First-principles data

Formula, System, Theory, Remark, ¹⁷O quadrupolar coupling constant C_Q [MHz]
amorphous In-Ga oxide (In:Ga = 3:1), "O atom (bonded to 2 In and 1 Ga; 3.25 Å from the defect) at an O vacancy (charge 0; the missing O was bonded to 1 In and 2 Ga; nearest metals Ga at 1.6 Å, Ga at 1.9 Å, In at 2.0 Å, Ga at 3.2 Å and In at 3.2 Å)", LAK on r²SCAN geometries, such values missed their lab check; a learned potential made the glass, 3.88